CaV4CoInSi (space group Pmma) by r2SCAN → largest atomic moment 0.97 μB, magnetisation 0.00 T, size of the spin polarisation at Fermi level 0.00 %, lead of parallel spins over the best other order -27 meV per magnetic atom
alpha-Mn$_{2}$GeO$_{4}$ by HSE06 → largest atomic moment 4.27 μB, magnetisation 0.00 T, lead of parallel spins over the best other order -25 meV per magnetic atom
Cu2Ni2O5 (space group C2/m) by r2SCAN+U → largest atomic moment 1.65 μB, magnetisation 0.27 T
Tl3PbNi4O14 (space group R-3m) by r2SCAN (remark: the magnetic order is undecided) → largest atomic moment 0.34 μB, magnetisation 0.05 T, size of the spin polarisation at Fermi level 100 %, lead of parallel spins over the best other order -1 meV per magnetic atom
TaFeB (space group Pnma, #62) by r2SCAN → largest atomic moment 2.00 μB, magnetisation 0.67 T, size of the spin polarisation at Fermi level 24 %, lead of parallel spins over the best other order 45 meV per magnetic atom
InRhVO$_{6}$ (space group P$\bar{1}$, #2) by r2SCAN (remark: the magnetic order is undecided) → largest atomic moment 0.45 μB, magnetisation 0.10 T, lead of parallel spins over the best other order 0.0 meV per magnetic atom
Ca3LaMnBi5 (space group R-3m) by r2SCAN → largest atomic moment 4.40 μB, magnetisation 0.00 T, size of the spin polarisation at Fermi level 0.00 %, lead of parallel spins over the best other order -113 meV per magnetic atom
NiCr$_{2}$ReO$_{6}$ (space group R$\bar{3}$, #148) by r2SCAN+U → largest atomic moment 2.39 μB, magnetisation 0.53 T, lead of parallel spins over the best other order -115 meV per magnetic atom
Mn$_{2}$HgGa (space group P4/mmm, #123) by r2SCAN → largest atomic moment 3.79 μB, magnetisation 0.00 T, size of the spin polarisation at Fermi level 0.00 %, lead of parallel spins over the best other order -65 meV per magnetic atom
Co$_{6}$Pd$_{3}$C (space group P6$_{3}$/mmc, #194) by r2SCAN → largest atomic moment 2.13 μB, magnetisation 1.16 T, size of the spin polarisation at Fermi level 43 %, lead of parallel spins over the best other order 5 meV per magnetic atom
Li$_{2}$CrTi$_{3}$N$_{6}$ (space group Pm, #6) by r2SCAN → largest atomic moment 1.38 μB, magnetisation 0.00 T, lead of parallel spins over the best other order -47 meV per magnetic atom
W$_{2}$NiC$_{2}$ (space group Fmm2, #42) by r2SCAN (remark: the magnetic order is undecided) → largest atomic moment 0.70 μB, magnetisation 0.07 T, size of the spin polarisation at Fermi level 16 %, lead of parallel spins over the best other order 0.0 meV per magnetic atom